DFT results

When an In atom (bonded to 6 O; 3.58 Å from the defect) at an O vacancy (charge 0; the missing O was bonded to 3 In and 1 Ga; nearest metals In at 1.7 Å, In at 2.2 Å, Ga at 2.2 Å, In at 2.3 Å and Ga at 3.5 Å) in am-InGaZnO4 is calculated with LAK on r2SCAN geometries (remark: such values missed their lab check, which had only other elements; a learned potential made the glass; it may ionize in a larger cell), the ¹¹⁵In NQCC (C_Q) is 236 MHz.